HSE06 gives an extra hydrogen atom in an interstitial position near the (001) Si/SiO₂ boundary (atomistic model 2) (d = 0.1 Å into Si from interface 2, 2-fold Si coordination for q = +1, 1-fold for q = -1) (remark: one site in one model; shallow levels aren't counted) a stable charge with the Fermi level at the VBM of Si of 1 e and a stable charge with the Fermi level at the CBM of Si of 0.00 e.